Computed values

Calculations on W₂O₃I₂Br₂ in P1 with LDA (remark: doubtful: it includes the strain energy of another functional's geometry) yield an energy of mixing from W2O3I4 and W2O3Br4 in the C2/m structure of -1.378 meV/atom.